Computed values

## Cd2S2SeZn [P3m1]
r2SCAN meta-GGA results
hole effective mass m_h* harmonically averaged over directions: 0.361 m0

## AlGaN5Sc3 [Imm2]
rSCAN results
hole effective mass m_h* harmonically averaged over directions: 0.431 m0

## zinc-blende cadmium(II) sulfide [F-43m]
DFT (PBEsol) results
hole effective mass m_h* harmonically averaged over directions: 0.272 m0
expt.: CdS (wurtzite, zincblende): hole mass 0.8 m_e (300 K)

## InLaO4Rb2 [P2/m]
mBJ results
hole effective mass m_h* harmonically averaged over directions: 1.786 m0

## CH3F2NOS [P-1], P = 0.5 GPa
HSE06+D3 results
remark: doubtful
hole effective mass m_h* harmonically averaged over directions: 5.842 m0

## zinc(II) oxide [P3m1], +1.2% strain applied along the [11-20] axis
DFT (PBEsol) results
hole effective mass m_h* harmonically averaged over directions: 0.386 m0
median energy of optical transitions: 5.720 eV
E(ε) − E(0): 0.588 meV/atom
uniaxial normal stress (compression negative): 1.390 GPa
expt.: unstrained ZnO (wurtzite, P63mc): hole mass 0.59 m_e (single value)

## BaIn2O6Sn [R-3], in the unit cell of SrIn2SnO6
HSE06 hybrid DFT results
remark: doubtful
hole effective mass m_h* harmonically averaged over directions: 1.907 m0

## C4H20Cl6Ir2O6 [P-1], +1.5% strain applied along the [100] axis
rVV10 results
remark: doubtful
hole effective mass m_h* harmonically averaged over directions: 8.631 m0

## C6Cl2N2S4 [P21/c], at 2 GPa
DFT-LDA results
hole effective mass m_h* harmonically averaged over directions: 2.000 m0

## S8Sn3Ti [P3m1]
DFT-LDA results
hole effective mass m_h* harmonically averaged over directions: 1.318 m0

## Be2CuScTe4 [I-42m]
MS2 results
hole effective mass m_h* harmonically averaged over directions: 0.698 m0

## BiN2PSr6 [Fm-3m]
r2SCAN meta-GGA results
hole effective mass m_h* harmonically averaged over directions: 0.267 m0

## Zn3Ga2Se6 [R3], +2% biaxial strain in the (10-10) plane
DFT (PBEsol) results
hole effective mass m_h* harmonically averaged over directions: 0.328 m0
E(ε) − E(0): 5.025 meV/atom
average in-plane stress (tensile positive): 1.812 GPa

## BrCl5Cs2Ni [I4mm], ε_biax = -1.2% in the (001) plane
DFT (PBEsol) results
remark: doubtful
hole effective mass m_h* harmonically averaged over directions: 1.459 m0

## CBr4N2S3 [Pna21]
r2SCAN+D4 results
remark: doubtful
hole effective mass m_h* harmonically averaged over directions: 3.150 m0

## beta-trilithium nitride [P63/mmc], +4.5% shear deformation between [11-20] and [1-100]
GLLB-SC results
hole effective mass m_h* harmonically averaged over directions: 1.355 m0

## Ge2H7N3O2 [P-1]
r2SCAN+D3(BJ) results
remark: doubtful
hole effective mass m_h* harmonically averaged over directions: 3.068 m0

## BeTe2Zn [Pna21]
DFT (PBEsol) results
hole effective mass m_h* harmonically averaged over directions: 0.317 m0

## Cd3HgS4 [Amm2], (010) plane strained biaxially by +1.5%, remaining dimensions unchanged
DFT-LDA results
hole effective mass m_h* harmonically averaged over directions: 0.324 m0
E(ε) − E(0): 5.782 meV/atom
average in-plane stress (tensile positive): 2.404 GPa

## Al4Ga2InN7 [R3m]
r2SCAN-L results
hole effective mass m_h* harmonically averaged over directions: 0.788 m0

## SSe2TeZn4 [R3m]
AK13 results
hole effective mass m_h* harmonically averaged over directions: 0.401 m0

## chalcopyrite silver aluminum diselenide
mBEEF results
remark: doubtful
hole effective mass m_h* harmonically averaged over directions: 0.644 m0

## Sc2Al3BN6 [R3]
SOGGA results
hole effective mass m_h* harmonically averaged over directions: 3.106 m0

## CdO3Sr2 [C2/m]
PBEsol+D3(BJ) results
remark: doubtful
hole effective mass m_h* harmonically averaged over directions: 1.166 m0

## CaSF [C2/m]
DFT (PBEsol) results
remark: doubtful
hole effective mass m_h* harmonically averaged over directions: 3.579 m0

## Bi2KO6Sc [R3]
TM results
hole effective mass m_h* harmonically averaged over directions: 1.129 m0

## Al5As3InP3 [P3m1], -0.75% strain applied along the [11-20] axis
r2SCAN meta-GGA results
hole effective mass m_h* harmonically averaged over directions: 0.329 m0
E(ε) − E(0): 0.478 meV/atom
uniaxial normal stress (compression negative): -0.903 GPa

## CsGdTe2 [P63/mmc]
HSE06 hybrid DFT results
hole effective mass m_h* harmonically averaged over directions: 0.394 m0
max. atomic spin moment m_s: 6.885 μB

## HfS4Ti [P-3m1]
r2SCAN+rVV10 results
hole effective mass m_h* harmonically averaged over directions: 2.573 m0

## CaO6PbTe [P312]
TASK results
hole effective mass m_h* harmonically averaged over directions: 4.218 m0

## PtS8Sn2Zr [P3m1]
AK13 results
hole effective mass m_h* harmonically averaged over directions: 1.956 m0

## C4H8N10O8 [P-1], ε_biax = -0.8% in the (010) plane
r2SCAN+rVV10 results
remark: doubtful
hole effective mass m_h* harmonically averaged over directions: 5.391 m0